First-principles data

Task: estimate the PBE result for Al2O6SiZn (space group #123).
Answer: N(E) within ~0.2 eV of E_F 0.142 states/eV per atom

Task: estimate the LDA result for Al2Na2SiSn (space group #99) (remark: doubtful).
Answer: N(E) within ~0.2 eV of E_F 0.183 states/eV per atom

Q: What does vdW-DF2 give for rock-salt SnP (space group Fm-3m) (-4.5% uniaxial strain along [001], other dimensions held)?
A: The N(E) within ~0.2 eV of E_F is 0.394 states/eV per atom and the uniaxial stress (tension positive) is -5.946 GPa.

Task: estimate the r²SCAN result for Pt3Ge (space group C2/m) (at 6 GPa) (remark: doubtful).
Answer: N(E) within ~0.2 eV of E_F 0.209 states/eV per atom

Task: estimate the RPBE result for tungsten carbide (space group #63) (-3.6% [100] uniaxial strain).
Answer: N(E) within ~0.2 eV of E_F 0.400 states/eV per atom and Fermi-surface average of v_F 7.606 10⁵ m/s

Task: estimate the LDA result for NiAs-type TiSb (space group P63/mmc) (+3% uniaxial strain along [0001], other dimensions held).
Answer: N(E) within ~0.2 eV of E_F 0.976 states/eV per atom, Fermi-surface average of v_F 2.472 10⁵ m/s, total energy per atom referenced to zero strain 9.415 meV per atom and uniaxial stress (tension positive) 4.272 GPa

Task: estimate the revTPSS result for BiP3 (space group #166) (under an applied pressure of 2 GPa).
Answer: N(E) within ~0.2 eV of E_F 0.285 states/eV per atom

Task: estimate the r²SCAN result for ordered CuSe0.5Te0.5 (space group #187) (+1.6% [0001] uniaxial strain).
Answer: N(E) within ~0.2 eV of E_F 0.583 states/eV per atom, Fermi-surface average of v_F 6.180 10⁵ m/s, total energy per atom referenced to zero strain 0.613 meV per atom and uniaxial stress (tension positive) 0.559 GPa

Task: estimate the optB86b-vdW result for S2SnTe2V (space group #187).
Answer: N(E) within ~0.2 eV of E_F 0.338 states/eV per atom, spin polarization near the Fermi level -17.94 % and highest spin magnetic moment among all atomic sites 0.840 μB

Q: What does WC give for Fe3Co3Si2 (space group R3m) (-4.5% biaxial strain in the (0001) plane) (remark: doubtful)?
A: The N(E) within ~0.2 eV of E_F is 0.605 states/eV per atom and the spin polarization near the Fermi level is -27.21 %.

Q: What does AM05 give for HfSe4Ta (space group #10)?
A: The N(E) within ~0.2 eV of E_F is 0.354 states/eV per atom.

Q: What does r2SCAN+rVV10 give for In3Ni2 (space group #164)?
A: The N(E) within ~0.2 eV of E_F is 0.334 states/eV per atom.

Q: What does PBE+rVV10L give for Al3CoNi2 (space group #123) (+2.25% shear deformation between [100] and [001])?
A: The N(E) within ~0.2 eV of E_F is 0.498 states/eV per atom, the total energy per atom referenced to zero strain is 2.455 meV per atom and the τ is 2.927 GPa.

Task: estimate the r²SCAN result for In (space group Im-3m) (started as I4/mmm).
Answer: N(E) within ~0.2 eV of E_F 0.440 states/eV per atom, Fermi-surface average of v_F 16.10 10⁵ m/s, C11 38.80 GPa, C12 45.06 GPa, C44 7.95 GPa and energy relative to bcc 0.00 meV per atom

Q: What does PBEsol give for a sheet of CuClBr (on the lattice of NiClBr)?
A: The N(E) within ~0.2 eV of E_F is 1.109 states/eV per atom, the spin polarization near the Fermi level is -73.99 % and the highest spin magnetic moment among all atomic sites is 0.450 μB.

Q: What does WC give for CuMgO2 (space group #187) (remark: doubtful: a missing or small moment may come from starting with too little spin, or none)?
A: The N(E) within ~0.2 eV of E_F is 0.449 states/eV per atom and the Fermi-surface average of v_F is 2.875 10⁵ m/s.

Task: estimate the PBEsol result for Cr2TiS4 (space group C2/m) (+2% uniaxial strain along [001], other dimensions held).
Answer: N(E) within ~0.2 eV of E_F 0.512 states/eV per atom, spin polarization near the Fermi level 29.90 %, highest spin magnetic moment among all atomic sites 2.473 μB, total energy per atom referenced to zero strain 2.833 meV per atom and uniaxial stress (tension positive) 2.781 GPa

Task: estimate the LDA result for Pt2PdNiSi4 (space group Pm) (at 16 GPa).
Answer: N(E) within ~0.2 eV of E_F 0.252 states/eV per atom

Task: estimate the PBE+U result for manganese(II) oxide (space group #131) (remark: not the ground state).
Answer: N(E) within ~0.2 eV of E_F 0.211 states/eV per atom, Fermi-surface average of v_F 2.885 10⁵ m/s, spin polarization near the Fermi level 52.65 % and highest spin magnetic moment among all atomic sites 4.559 μB
Experiment gives MnO (Fm-3m) an ordered moment of 5 μB (for Mn, neutron diffraction).

Q: What does PBE give for ordered Sn0.25Si0.25Ge0.5 (space group #160) (+2% (0001) biaxial strain)?
A: The N(E) within ~0.2 eV of E_F is 0.061 states/eV per atom, the total energy per atom referenced to zero strain is 7.805 meV per atom and the mean in-plane normal stress in the tension-positive convention is 2.432 GPa.

Q: What does LDA give for HgO2Pb (space group #51)?
A: The N(E) within ~0.2 eV of E_F is 0.226 states/eV per atom.

Q: What does PBE give for MgLa2Ni2 (space group P4/mbm) (+2% biaxial strain in the (001) plane) (remark: doubtful)?
A: The N(E) within ~0.2 eV of E_F is 0.828 states/eV per atom.

Q: What does PBE give for L10 titanium aluminide (-2.4% (100) biaxial strain)?
A: The N(E) within ~0.2 eV of E_F is 0.880 states/eV per atom, the Fermi-surface average of v_F is 3.782 10⁵ m/s, the total energy per atom referenced to zero strain is 13.30 meV per atom and the mean in-plane normal stress in the tension-positive convention is -5.169 GPa.

Task: estimate the PBE+D3(BJ) result for GaP2Sb (space group #115).
Answer: N(E) within ~0.2 eV of E_F 0.487 states/eV per atom and Fermi-surface average of v_F 5.401 10⁵ m/s